Task: estimate the PBEsol result for Rh3Sn (space group I4/mmm).
Answer: cell volume per atom 14.9 A^3/atom

Q: What does PBEsol give for Sc$_{4}$CS$_{3}$ (space group Cmmm, No. 65)?
A: The cell volume per atom is 16.0 A^3/atom.

Q: What does HSE06 give for BaSrCrNbO6 (space group F-43m) (remark: not the ground state)?
A: The cell volume per atom is 12.6 A^3/atom.

Q: What does EAM (force field) give for AlPd$_{4}$Ag$_{2}$ (space group P1, No. 1)?
A: The cell volume per atom is 15.5 A^3/atom.

Q: What does PET-OMat-S (machine-learned potential) give for NiBa$_{2}$P (space group R3m, No. 160)?
A: The cell volume per atom is 32.9 A^3/atom.

Q: What does LDA give for ordered MgSe$_{0.5}$S$_{0.5}$ (space group Fmm2, No. 42)?
A: The cell volume per atom is 29.6 A^3/atom.

Task: estimate the PBEsol result for TlLi$_{2}$AsSe$_{3}$S (space group Cm, No. 8).
Answer: cell volume per atom 23.6 A^3/atom

Task: estimate the PBEsol result for HfCaSr$_{5}$O$_{8}$ (space group Immm, No. 71).
Answer: cell volume per atom 16.6 A^3/atom